Task: estimate the r2SCAN with HSE06 band edges result for the F_O defect in Bi2O9Si3 (P63/m) (site multiplicity 12, Wyckoff letter i, coordinates 0.08, 0.66, 0.61) (remark: further charges may be stable).
Answer: ZPL (h⁺ capture at q = -1) 3.98 eV, Franck–Condon relaxation energy on hole trapping by the -1 charge state 2.18 eV, emission maximum assuming radiative hole capture by a center of charge -1 1.79 eV and FWHM at 300 K of the luminescence from hole capture by a centre of charge -1 0.87 eV

Task: estimate the r2SCAN with HSE06 band edges result for the In_Ca defect in CaF5In (C2/c).
Answer: ZPL (h⁺ capture at q = -1) 5.53 eV, Franck–Condon relaxation energy on hole trapping by the -1 charge state 1.94 eV, mean phonon energy E_ph for capture of a hole by the -1 charge state 38 meV, lower bound on the Huang–Rhys factor S for hole capture in charge state -1 50.8, classical barrier ΔE_b for non-radiative hole capture in the -1 charge state 1.66 eV and emission maximum assuming radiative hole capture by a center of charge -1 3.59 eV

Q: What does r2SCAN with HSE06 band edges give for the Co_Si defect in tetragonal silicon disulfide?
A: The ZPL (h⁺ capture at q = -2) is 2.65 eV, the Franck–Condon relaxation energy on hole trapping by the -2 charge state is 0.28 eV, the mean phonon energy E_ph for capture of a hole by the -2 charge state is 57 meV, the lower bound on the Huang–Rhys factor S for hole capture in charge state -2 is 5.0, the classical barrier ΔE_b for non-radiative hole capture in the -2 charge state is 4.93 eV and the emission maximum assuming radiative hole capture by a center of charge -2 is 2.37 eV.

Task: estimate the r2SCAN with HSE06 band edges result for the V_O defect in Al2CaO6Si (Cc) (site at 0.37 0.22 0.08, multiplicity 4, Wyckoff letter a) (remark: further charges may be stable).
Answer: ZPL (h⁺ capture at q = +1) 3.85 eV, Franck–Condon relaxation energy on hole trapping by the +1 charge state 2.36 eV, mean phonon energy E_ph for capture of a hole by the +1 charge state 48 meV, lower bound on the Huang–Rhys factor S for hole capture in charge state +1 48.9, classical barrier ΔE_b for non-radiative hole capture in the +1 charge state 0.24 eV and emission maximum assuming radiative hole capture by a center of charge +1 1.50 eV